Calculated properties

the reaction cyclo[C(CHCH2)CH(O)CHCHCH]* → cyclo[C(CHCH)CH(O)CHCHCH]* + H* on Rh(100) / optB88-vdW//rev-vdW-DF2 (remark: the same calculation in rev-vdW-DF2 missed its lab check) / forward activation barrier from the adsorbed reactant: 0.59 eV